DFT results

Within v2-sregTM, the (100) facet of tetragonal Y2HfGa2 in P4/mbm (7.3 Å film) is found to have a N(E) within ~0.2 eV of E_F of 1.094 states/eV per atom.

An atomically thin sheet of tetragonal Ta5Te2 in I4/mmm (1 layer) was studied in rev-vdW-DF2, where its N(E) within ~0.2 eV of E_F equals 0.689 states/eV per atom.

Within r²SCAN, the (001) facet of orthorhombic ZrPdSn in Pnma (11.8 Å film) is found to have a N(E) within ~0.2 eV of E_F of 0.718 states/eV per atom.

Within r2SCAN+SOC, the (010) surface of SrLaGa2 in P21/m (10.8 Å film) is found to have a N(E) within ~0.2 eV of E_F of 0.846 states/eV per atom.